Y4CSn2(100) surface in No. 139 (4.7 Å thick film) was studied in DFT-HSE06 (remark: doubtful: it includes the strain energy of another functional's geometry), where its surface energy equals 1.02 J/m2.
Within rev-vdW-DF2, ordered Ga0.6Al0.4Sb(100) surface in No. 5 (14.5 Å thick film) (remark: doubtful: it includes the strain energy of another functional's geometry) is found to have a surface energy of 0.78 J/m2.
Within DFT-HSE06, RbLiWO4(100) surface in No. 82 (14.4 Å thick film) is found to have a surface energy of 0.27 J/m2.
The (11-20) surface of MgNi4P2 in R-3m (9.4 Å film) was studied in DFT-PBEsol, where its surface energy equals 1.62 J/m2.
Within DFT-HSE06, ordered Mg0.2Zn0.8Zr(101) surface in No. 123 (13.0 Å thick film) (remark: doubtful: it includes the strain energy of another functional's geometry) is found to have a surface energy of 1.78 J/m2.
Within DFT-r2SCAN, the (100) surface of Fe8Co in I4/mmm (8.4 Å film) is found to have a surface energy of 2.48 J/m2.
The (110) surface of Mg2ScPd in F-43m (4.7 Å film) was studied in PET-OMat-S (machine-learned potential), where its surface energy equals 0.85 J/m2.
Hf2ZnC(11-20) surface in No. 166 (4.9 Å thick film) was studied in DFT-HSE06 (remark: doubtful: it includes the strain energy of another functional's geometry), where its surface energy equals 2.48 J/m2.
Within PET-OMat-S (machine-learned potential), Sc5RuPd4(110) surface in No. 123 (6.9 Å thick film) is found to have a surface energy of 1.27 J/m2.
Within optB88-vdW, ordered Zr0.75Ti0.25N(100) surface in No. 139 (11.2 Å thick film) (remark: doubtful: it includes the strain energy of another functional's geometry) is found to have a surface energy of 1.66 J/m2.
Within mBEEF, Pd4Ge(100) surface in No. 65 (6.0 Å thick film) (remark: doubtful: it includes the strain energy of another functional's geometry) is found to have a surface energy of 1.25 J/m2.
GaAl2P2Sb(010) surface in No. 8 (4.0 Å thick film) was studied in HSE12s+SOC (remark: doubtful: it includes the strain energy of another functional's geometry), where its surface energy equals 0.60 J/m2.
The (100) surface of Cd3Zn3S4Se2 in C2 (18.1 Å film) was studied in HSE12 (remark: doubtful: it includes the strain energy of another functional's geometry), where its surface energy equals 0.36 J/m2.
Within DFT (LDA), the (100) surface of Y5SiSe4 in I4/m (13.6 Å film) (remark: doubtful: it includes the strain energy of another functional's geometry) is found to have a surface energy of 1.19 J/m2.
CaPtPdGa2(100) surface in No. 129 (4.1 Å thick film) was studied in DFT-r2SCAN, where its surface energy equals 1.08 J/m2.
Within DFT (LDA), the (0001) facet of Mn3N2 (trimanganese dinitride) in No. 167 (9.1 Å thick film) (remark: doubtful: it includes the strain energy of another functional's geometry) is found to have a surface energy of 1.32 J/m2.
In2AlP3(110) surface in No. 36 (11.9 Å thick film) was studied in r2SCAN+SOC (remark: doubtful: it includes the strain energy of another functional's geometry), where its surface energy equals 0.70 J/m2.
TaWMoSi6(110) surface in No. 107 (6.8 Å thick film) was studied in DFT-r2SCAN, where its surface energy equals 2.33 J/m2.
BaNbRhAs2(100) surface in No. 119 (8.2 Å thick film) was studied in DFT-r2SCAN, where its surface energy equals 1.15 J/m2.
Sr2Ni3(10-10) surface in No. 164 (10.5 Å thick film) was studied in HSE03 (remark: doubtful: it includes the strain energy of another functional's geometry), where its surface energy equals 1.03 J/m2.
Within DFT-HSE06, Ta8Ni(110) surface in No. 139 (6.7 Å thick film) (remark: doubtful: it includes the strain energy of another functional's geometry) is found to have a surface energy of 2.89 J/m2.
In3PSb2(010) surface in No. 8 (6.7 Å thick film) was studied in DFT-PBEsol, where its surface energy equals 0.52 J/m2.
Within HISS+SOC, CaTaN2(11-20) surface in No. 166 (9.4 Å thick film) (remark: doubtful: it includes the strain energy of another functional's geometry) is found to have a surface energy of 1.88 J/m2.
Within DFT-r2SCAN, ThIrSi3(100) surface in No. 107 (8.5 Å thick film) is found to have a surface energy of 1.36 J/m2.
BaGaAl(11-20) surface in No. 187 (4.4 Å thick film) was studied in vdW-DF-C09 (remark: doubtful: it includes the strain energy of another functional's geometry), where its surface energy equals 0.94 J/m2.
Sr3NBi(11-20) surface in No. 194 (10.9 Å thick film) was studied in DFT-HSE06 (remark: doubtful: it includes the strain energy of another functional's geometry), where its surface energy equals 0.70 J/m2.
The (11-20) surface of MgPbSnS3 in P3m1 (9.9 Å film) was studied in SCAN+rVV10 (remark: doubtful: it includes the strain energy of another functional's geometry), where its surface energy equals 0.49 J/m2.
Within r2SCAN+rVV10, the (110) facet of BeH2 (beryllium dihydride) in No. 122 (11.1 Å thick film) is found to have a surface energy of 1.04 J/m2.
CaSn2S3(110) surface in No. 139 (11.4 Å thick film) was studied in optB88-vdW, where its surface energy equals 0.39 J/m2.
Within vdW-DF-C09, CoPt2Cu(100) surface in No. 139 (7.6 Å thick film) (remark: doubtful: it includes the strain energy of another functional's geometry) is found to have a surface energy of 2.76 J/m2.
Within DFT-HSE06, RuCo2Ni2(001) surface in No. 12 (10.6 Å thick film) (remark: doubtful: it includes the strain energy of another functional's geometry) is found to have a surface energy of 2.02 J/m2.
ScTiN(100) surface in No. 62 (10.6 Å thick film) was studied in DFT-PBEsol (remark: doubtful: the cells may differ in a second way, such as a distortion that only some of them made, so their differences needn't come from the stated change), where its surface energy equals 1.90 J/m2.